Computed values

compound, symmetry, system, theory, remark, result
B2 NiMn, No. 221, -, DFT-PBEsol, -, density of states within about 0.4 eV of the Fermi energy 0.887 states/eV per atom; largest single-site spin moment (m_max) 3.235 μ_B
Zr₄V₄W₃Re, No. 12, [100] axis strained uniaxially by +2%, revPBE, doubtful, density of states within about 0.4 eV of the Fermi energy 0.970 states/eV per atom
Hf2ZrNbO8, Pmm2, +2% biaxial strain in the (001) plane, DFT-PBEsol, "doubtful: the average over energy may be far from the value at the Fermi level itself, and can even change the other way", density of states within about 0.4 eV of the Fermi energy 0.248 states/eV per atom
FeTaO2Se2, P2/m, +1.5% uniaxial strain along [001], AM05, -, density of states within about 0.4 eV of the Fermi energy 0.523 states/eV per atom; largest single-site spin moment (m_max) 3.129 μ_B